| Compound | Space group | Case | Method | Result |
|---|---|---|---|---|
| NaRaAu | Cmcm | - | anisotropic Eliashberg theory in PBEsol | Tc obtained by solving the anisotropic Eliashberg equations 0.0 K |
| CaCo2PtO6 | Cmcm | - | r²SCAN | formation energy from the elements -1.55 eV/atom |
| TbAgS2 | P-421m | - | PBEsol, harmonic | average force constant of the Ag atoms from DFT-PBEsol 50 N/m |
| thallium magnesium trichloride | Pnma | - | r2SCAN+rVV10 | density 4.62 g/cc; decomposition energy ΔEd (compound minus competing phases) 11 meV atom⁻¹; cohesive energy per atom 3.46 eV/atom |
| CaBeBr4 | Cmcm | - | rev-vdW-DF2 | net magnetization 0.00 μB per atom |
| cubic double perovskite Cs2NaBiF6 | - | - | HSE | computed direct gap Eg^dir 6.62 eV; density 5.13 g/cc; decomposition energy ΔEd (compound minus competing phases) -13 meV atom⁻¹ |
| ZnAsP | P21 | - | HSE06, of the electrons alone, at long wavelengths | birefringence magnitude 0.164; refraction index 2.920 |
| Li2Mg4Hf9N14 | P-3m1 | wavelength: 633, thickness: 10 | r²SCAN | smallest eigenvalue of the plasma frequency tensor 0.02 eV; ratio of the second-largest to the largest principal plasma energy 1; energy width ΔE of the transparent range above the lowest plasmon resonance 0.98 eV; spectral reflectance at 633 nm 33 %; −ε′/ε″ (633 nm) 1.99; CIE 1976 lightness (L*) 47 |
| Y2ONF | P-3m1 | - | r2SCAN+rVV10 | formation energy from the elements -3.28 eV/atom |
| Zn(N3)2 | I-42d | - | r²SCAN | V/N 18.4 Å³/atom |
| Li2IrN | Immm | - | r²SCAN | V/N 11.7 Å³/atom |
| CrBe4C3 | R-3m | - | LDA | TD-DFT optical penetration depth δp at λ = 30.4 nm 37.6 nm; TD-DFT optical penetration depth δp at λ = 58.4 nm 8.3 nm; TDDFT reflectance at 30.4 nm 0.85 %; TDDFT reflectance at 58.4 nm 30.2 % |
| LiLu2S3 | Immm | - | r²SCAN | density 6.57 g/cc; decomposition energy ΔEd (compound minus competing phases) 0 meV atom⁻¹; cohesive energy per atom 5.28 eV/atom; electronic density of states at the Fermi level N(EF) 0.24 per eV per atom |
| cadmium(II) iodate | P21 | - | GGA-PBEsol | max. thickness-shear k² 32.1 %; maximum effective transverse piezoelectric coefficient e31,f 0.52 C m⁻² |
| ordered Hg0.5Zn0.5Cl2 | I-4 | - | the Wannier-Mott model (on r2SCAN's masses and permittivity) | Wannier–Mott exciton Rydberg energy Ry* 0.429 eV; Wannier-Mott exciton radius 5.1 angstrom |
| NaNbTe2 | R3m | - | r²SCAN | net magnetization 0.00 μB per atom |